Calculated properties

- zircon-type DyAsO4, (110) facet, 5.0 Å film: HSE06 (remark: doubtful: it includes the strain energy of another functional's geometry) surface energy per unit area 0.75 J m⁻²
- HgCd7Se7Te (Cm), neutral missing Se atom (V_{Se}) (site 7 of 7), 32-atom cell: r²SCAN average nearest-neighbor outward relaxation at the defect site -0.253 angstrom, maximum host-atom displacement Δr_max 0.830 angstrom
- Ga3AlIn2N2As4 (P1): PET-OMat-S (machine-learned potential) K_0 72 GPa
- Ga2Zr (Cmmm): WC+SOC electronic DOS in a window of about ±0.4 eV centered on the Fermi energy 0.364 states/eV per atom
- Hf4MgS8 (C2/m), substitutional N on the S site (N_{S}) (site 2 of 3), 1 in 16: r²SCAN a-axis length 12.42 angstrom, cell length b 7.191 angstrom, lattice constant c 8.684 angstrom, average of the 3 shortest interatomic distances from the doping site 2.037 angstrom, relative change in volume per atom -0.286 %
- TiSiSb (P4/nmm), (100) facet, 7.2 Å film: vdW-DF-cx electronic DOS in a window of about ±0.2 eV centered on the Fermi energy 0.704 states/eV per atom
- ferroelectric LiTaO3 (R3c): HSE06 calculated largest gap near E_F 5.423 eV, calculated occupied-unoccupied gap 5.423 eV; vs measured: band gap 4.7 eV
- GaAl4P4As (I-4), neutral Ga-on-P antisite, 40-atom cell: HSE06 calculated largest gap near E_F 0.665 eV, calculated occupied-unoccupied gap 0.665 eV, net spin magnetic moment per cell 2 μ_B, highest spin magnetic moment among all atomic sites 0.297 μ_B